cubic diamond (C), Mg_C–Hᵢ, charge +1, spin 1, about C3v symmetry, nucleus: C with 4 C at 1.50 to 1.60 Å and 1 Mg at 1.99 Å, 1.53 Å from the atom with the most spin, mean of 3 alike by HSE06 → isotropic ¹³C hyperfine coupling a -6.41 MHz, axial ¹³C hyperfine coupling b (A∥ = a + 2b) 1.08 MHz, net spin on the atom (in its Voronoi cell) 0.004 electrons, net s spin on the atom (in its PAW sphere) -0.002 electrons, net p spin on the atom (in its PAW sphere) -0.002 electrons
4H-SiC, Cd_Si center, 4H polytype, charge +1, spin 3/2, on the hexagonal site of Si, about C3v symmetry, nucleus: C with 4 Si at 1.88 to 1.89 Å, 2.88 Å from the atom with the most spin, mean of 6 alike by DD-PBE0 on HSE06 geometries → isotropic ¹³C hyperfine coupling a 3.22 MHz, axial ¹³C hyperfine coupling b (A∥ = a + 2b) 2.24 MHz, net spin on the atom (in its Voronoi cell) 0.061 electrons